Computed values

1. SnO2 (P42/mnm) with Zr on 4.17% of the Sn sites (1.1×10²¹ cm⁻³), periodic array of neutral dopants, at the undoped r2SCAN lattice, no spin-orbit coupling: TASK on r2SCAN geometries (remark: not checked against measurements) mean energy of the Zr d level in the conduction band (above the valence band edge) 5.95 eV, bottom of the Zr d level in the conduction band (above the valence band edge) 5.18 eV, top of the Zr d level in the conduction band (above the valence band edge) 6.42 eV, filling of the Zr d level in the conduction band 0.0 %, share on Zr of the Zr d level in the conduction band 60 %
2. R3m phase of InGaZnO4 with zirconium impurities occupying 6.25% of the zinc lattice sites (7.7×10²⁰ per cm³), crystal with Ga and Zn in separate layers, periodic array of neutral dopants, at the undoped r2SCAN lattice, no spin-orbit coupling: TASK on r2SCAN geometries (remark: not checked against measurements) mean energy of the Zr d level in the conduction band (above the valence band edge) 5.25 eV, bottom of the Zr d level in the conduction band (above the valence band edge) 5.15 eV, top of the Zr d level in the conduction band (above the valence band edge) 5.47 eV, filling of the Zr d level in the conduction band 0.0 %, share on Zr of the Zr d level in the conduction band 62 %